[HSE06] ZnBeGe2N4 (space group Pc): calculated minimum direct band gap = 4.02 eV
[r²SCAN+rVV10] ordered Hg0.5Cd0.5Se (space group P-4m2, no. 115): cell volume per atom = 28.7 A^3/atom